We ran PBEsol on the neutral silicon vacancy (V$_{\mathrm{Si}}$) (site 2 of 2) in a sheet of As$_{2}$Si (48-site supercell) and found that its IP is 5.14 eV.